Calculated properties

| crystal | observed | method | net magnetic moment μ [μB/atom] |
|---|---|---|---|
| D019 trinickel aluminide | Ni3Al (L12, Pm-3m): saturation moment per atom 0.0575 μB | mTASK | 0.28 |